formula & case & functional & remark & initial-state O 1s binding energy relative to the average for oxygen in the defect-free film [eV] & initial-state ΔBE(O 1s) vs. the same atom without the defect [eV] \\
\hline
amorphous InGaZnO4 of low density (5.24 g/cm³) & O atom (bonded to 4 In; 2.94 Å from the defect) at an O vacancy holding one H (charge +1; as H on metal; the missing O was bonded to 1 In and 2 Zn; nearest metals Zn at 1.8 Å, In at 2.2 Å, Zn at 2.9 Å, Ga at 3.1 Å and Ga at 3.2 Å) & r2SCAN & not checked against measurements; a learned potential made the glass; without the cell's charged background, about 0.2 eV higher per unit of positive charge; with the core hole its sign may differ & 0.28 & -0.05 \\